First-principles data

## Zr2N2Te in P63/mmc, no. 194, (0001) slab
r2SCAN+rVV10 results
work function: 5.2 eV

## Ti2O2N in R-3m, no. 166, (0001) slab
r2SCAN meta-GGA results
work function: 5.6 eV

## PrSiC6 in P6/mmm, no. 191, (0001) slab
r2SCAN+rVV10 results
work function: 3.3 eV

## D022 vanadium trialuminide in I4/mmm, no. 139, (112) slab
r2SCAN+rVV10 results
work function: 4.4 eV

## Sc5ZrN4 in C2/m, no. 12, (100) slab
r2SCAN meta-GGA results
work function: 2.6 eV

## Nb3W2Si3C in P4/mmm, no. 123, (110) slab
r2SCAN+rVV10 results
work function: 4.3 eV

## Ti4Fe3Co in R-3m, no. 166, (01-18) slab
r2SCAN meta-GGA results
work function: 4.5 eV

## NiPbBi2 in Pnma, no. 62, (001) slab, treated as non-magnetic
r2SCAN meta-GGA results
work function: 3.9 eV

## CoNi2 in R-3m, (10-14) surface
r2SCAN meta-GGA results
work function: 4.9 eV

## Ni8In4TaTe8 in P63/mmc, no. 194, (10-10) slab, treated as non-magnetic
r2SCAN+rVV10 results
work function: 4.4 eV

## Nb3Ru in Fm-3m, no. 225, (111) slab
r2SCAN meta-GGA results
work function: 3.6 eV

## TiPd2Be in Fm-3m, no. 225, (110) slab
r2SCAN meta-GGA results
work function: 4.3 eV